{"compound": "VNbO4", "space_group": "I-4m2", "system": "+0.5% (100) biaxial strain", "method": "MACE-MPA-0 (machine-learned potential)", "energy relative to the unstrained structure [meV/atom]": 0.394, "average in-plane stress (σ_xx + σ_yy)/2 (tensile > 0) [GPa]": 0.993}
{"compound": "Sn2SSe", "space_group": "Pmn21", "method": "SevenNet-0 (machine-learned potential)", "remark": "doubtful: it includes the strain energy of another functional's geometry", "formation energy per atom [eV/atom]": -0.44}
{"compound": "NaLaZr2O6", "space_group": "Imm2", "system": "(001)-plane biaxial strain: +3.6%, cell clamped out of plane", "method": "HSE06@PBE", "calculated lowest direct bandgap [eV]": 5.656}
{"compound": "MgCdZn4O6", "space_group": "Cm", "method": "MACE-MPA-0+D3(BJ) (machine-learned potential)", "K_0 [GPa]": 123}
{"compound": "monoclinic WO3", "space_group": "P21/c", "system": "-1.6% biaxial strain in the (001) plane", "method": "PBEsol", "maximum first-shell bond length around tungsten [angstrom]": 2.129, "lattice strain perpendicular to the (001) planes [%]": 0.628}
{"compound": "ordered Sn0.75Ge0.25S2", "system": "two-dimensional (2D) nanosheet, uniaxial strain ε_xx = +1%, x ∥ shortest lattice vector", "method": "r²SCAN", "electron affinity χ [eV]": 5.50}
{"compound": "InCu2", "space_group": "P-3m1", "experimental value": "InCu2 (η, P63/mmc): formation enthalpy = -24 kJ/mol", "method": "r²SCAN", "formation energy per atom [eV/atom]": 0.24}
{"compound": "CoBi2MnO6", "space_group": "C2/c", "method": "r²SCAN", "maximum site-projected spin moment [μ_B]": 3.050}
{"compound": "PtPdNi2Si4", "space_group": "Pm", "system": "+2% (100) biaxial strain", "method": "CHGNet 0.3.0 (machine-learned potential)", "atomic volume [Å³/atom]": 13.9}
{"compound": "Au3Ag3Sn2", "space_group": "Pm", "system": "under +1.5% shear between [001] and [010]", "method": "vdW-DF-C09", "calculated E_g [eV]": 0.00}
{"compound": "ordered Zr0.5Ti0.5S2", "space_group": "P-3m1", "system": "under +5.4% shear between [0001] and [1-100]", "method": "HSE06", "remark": "doubtful: the step to a band edge, which was taken from another method's bands, may not hold here", "calculated E_g [eV]": 0.72}
{"compound": "ordered Ca0.5Sr0.5HfO3", "space_group": "P4/mmm", "method": "PBEsol", "formation energy per atom [eV/atom]": -3.41}
{"compound": "MgAu3", "space_group": "Cmmm", "method": "LAK", "remark": "doubtful: it includes the strain energy of another functional's geometry", "formation energy per atom [eV/atom]": -0.28}
{"compound": "MnGa", "space_group": "P213", "method": "PBEsol", "remark": "doubtful", "density of states N(E) averaged over approximately E_F ± 0.2 eV [states/eV per atom]": 0.891}
{"compound": "HInO2", "space_group": "Pmn21", "system": "-1.2% (001) biaxial strain", "method": "r2SCAN+D4", "effective mass of electrons [m₀]": 0.27}
{"compound": "TiMoN2", "space_group": "P-6m2", "system": "(0001)-plane biaxial strain: -1.5%, cell clamped out of plane", "method": "TPSS", "calculated E_g [eV]": 0.00}
{"compound": "WTiSSe3", "space_group": "P3m1", "system": "+2% (0001) biaxial strain", "method": "LDA", "atomic volume [Å³/atom]": 20.0}
{"compound": "ordered Ta0.5Nb0.5VSi2", "space_group": "Pmmm", "system": "P = 12 GPa", "method": "r²SCAN", "calculated E_g [eV]": 0.00}
{"compound": "HfVO4", "space_group": "Pc", "method": "PBEsol", "formation energy per atom [eV/atom]": -2.94}
{"compound": "ordered Ba0.5Sr0.5NbO3", "space_group": "Fm-3m", "method": "LDA", "atomic volume [Å³/atom]": 12.9}
{"compound": "GaAl2P3", "space_group": "Cm", "method": "HSE06@PBE", "calculated lowest direct bandgap [eV]": 2.494}
{"compound": "HfMo2C2Si", "space_group": "P3m1", "method": "LDA+SOC", "density of states N(E) averaged over approximately E_F ± 0.2 eV [states/eV per atom]": 0.777}
{"compound": "fluorite TiO2", "space_group": "Fm-3m", "experimental value": "TiO2 (anatase, I41/amd): electron mass = 1 m_e (single crystal)", "method": "LDA", "effective mass of electrons [m₀]": 0.65}
{"compound": "ordered Sc0.5Al0.25In0.25N", "space_group": "Imma", "system": "Imma-ordered, unlike-pair fraction 62%", "method": "PBEsol", "effective mass of electrons [m₀]": 0.38}
{"compound": "PbCd3Se4", "space_group": "Cm", "system": "+2.4% biaxial strain in the (100) plane", "method": "LDA", "maximum first-shell bond length around cadmium [angstrom]": 2.812, "lattice strain perpendicular to the (100) planes [%]": -2.027}
{"compound": "CuNbO3", "space_group": "R-3", "method": "MACE-MPA-0+D3(BJ) (machine-learned potential)", "remark": "without LO-TO splitting", "highest phonon wavenumber at q = 0 (without LO–TO splitting) [cm-1]": 675}
{"compound": "CuPt-ordered Ga0.5Al0.5As", "system": "uniaxial strain ε = +3% along [1-100]", "method": "LDA", "calculated lowest direct bandgap [eV]": 0.593}
{"compound": "Zr2CN", "space_group": "R-3m", "system": "+1% (0001) biaxial strain", "method": "r²SCAN", "cell parameter a [angstrom]": 3.321, "c-axis lattice parameter [angstrom]": 16.04, "mass density [g/cc]": 6.778, "mean nearest-neighbour distance [angstrom]": 2.333, "distance from zirconium to the closest atom in its first coordination shell [angstrom]": 2.329, "maximum first-shell bond length around zirconium [angstrom]": 2.345}
{"compound": "ordered Cd0.5Zn0.5Te", "space_group": "P3m1", "method": "LDA", "atomic volume [Å³/atom]": 29.6}
{"compound": "ordered Mg0.5Zn0.5Se", "space_group": "R3m", "method": "PET-OMAD-S (machine-learned potential)", "K_0 [GPa]": 53}
{"compound": "SrMg2Al", "space_group": "P4/mmm", "system": "on the lattice of SrMg2Tl", "method": "PBEsol", "density of states N(E) averaged over approximately E_F ± 0.2 eV [states/eV per atom]": 0.568, "Fermi velocity averaged over the Fermi surface [10⁵ m/s]": 6.361}
{"compound": "ordered Ta0.5Nb0.5Al3", "space_group": "Cmmm", "method": "PBEsol", "Debye temperature from elastic constants [K]": 572.8}